Computed values

| crystal | symmetry | method | result |
|---|---|---|---|
| K2FeSiO4 | I-4 | r2SCAN+rVV10 | calculated band gap 0.74 eV |
| NiAc2TcO6 | P21/c | r2SCAN+U | calculated least direct gap 1.84 eV |